Calculated properties

Ba2Sb (space group I4/mmm), (001) surface by r2SCAN+rVV10 => surface energy σ 0.45 J/m^2
tetragonal IrRh5Co6Ta4 (space group I-4m2, tetragonal), (111) facet by r2SCAN meta-GGA => surface energy σ 2.46 J/m^2